Computed values

Within hybrid DFT (HSE06), a bismuth atom occupying a tellurium lattice site (site 2 of 6) in CsSiTe3 (Cc, No. 9) (substitution level 1/24) is found to have a substitutional energy of 0.8 eV.
Within r²SCAN+SOC, a lithium atom occupying a magnesium lattice site in Mg2Pd8Zn (Cmmm, No. 65) (substitution level 1/6) (remark: doubtful: it includes the strain energy of another functional's geometry) is found to have a substitutional energy of 0.9 eV.
Within rVV10, an arsenic atom occupying a sulfur lattice site (site 1 of 7) in Ta2Sn2S7Se (P3m1, No. 156) (substitution level 1/28) is found to have a substitutional energy of 1.8 eV.
Within hybrid DFT (HSE06), a gold atom occupying a zinc lattice site in Ti3WZn2 (P4/mmm, No. 123) (substitution level 1/8) is found to have a substitutional energy of -0.5 eV.
An antimony atom occupying a selenium lattice site (next to 1 Cd and 3 Hg) in Cd2HgSSe2 (P3m1, No. 156) (substitution level 1/8) was studied in r²SCAN+D3(BJ)-ATM, where its substitutional energy equals 1.5 eV.
A bismuth atom occupying an arsenic lattice site (next to 4 Ga) in Ga4BAs5 (I-4, No. 82) (substitution level 1/15) was studied in DFT (r2SCAN), where its substitutional energy equals 1.6 eV.
Within PET-MAD-S 1.6 (machine-learned potential), S substituting for P in BaYP2O8 (P-3m1) (1 in 6) is found to have a substitutional energy of 1.1 eV.
Cr substituting for Nb in NbIr (P4/mmm) (1 in 16) was studied in PET-OMat-S (machine-learned potential), where its substitutional energy equals 0.6 eV.
A tin atom occupying an aluminum lattice site in Ag2GaAlSe4 (I-4, No. 82) (substitution level 1/4) was studied in PET-OMat-S (machine-learned potential), where its substitutional energy equals 1.8 eV.
A zinc atom occupying an aluminum lattice site in AgAlGeO4 (I-4, No. 82) (substitution level 1/5) was studied in DFT (r2SCAN), where its substitutional energy equals 5.9 eV.
An indium atom occupying a niobium lattice site in A15 Nb3Te (substitution level 1/24) was studied in DFT (r2SCAN), where its substitutional energy equals 2.4 eV.
Within DFT (r2SCAN), a lead atom occupying an indium lattice site (site 2 of 2) in Ti12AgIn3 (P4/mmm, No. 123) (substitution level 1/6) is found to have a substitutional energy of 0.3 eV.